N-transfer step from adsorbed CH$_3$N to the Ru(10$\bar{1}$5) surface, CH$_3$N* → CH$_3$* + N* | r²SCAN+rVV10//rev-vdW-DF2 (remark: the same calculation in rev-vdW-DF2 missed its lab check) | intrinsic activation energy of the surface step, from the adsorbed reactant: 1.36 eV
Mo(acac)3* decomposition to Mo(CH$_3$C(O)CC(CH$_3$)O)(acac)2* and H* over Mo(110), acac: acetylacetonate | optB88-vdW//rev-vdW-DF2 (remark: the same calculation in rev-vdW-DF2 missed its lab check) | intrinsic activation energy of the surface step, from the adsorbed reactant: 0.65 eV | E$_{TS}$ − E(gas-phase reactant): -5.86 eV